Simulation summary

| Crystal | Space group | Theory | Remark | Energy of formation [eV/atom] |
|---|---|---|---|---|
| U$_{2}$SO$_{3}$Cl$_{4}$ | #160 | MACE-MPA-0+D3(BJ) (machine-learned potential) | - | -2.15 |
| NbW$_{2}$CN$_{2}$ | #38 | LAK | doubtful: it includes the strain energy of another functional's geometry | -0.54 |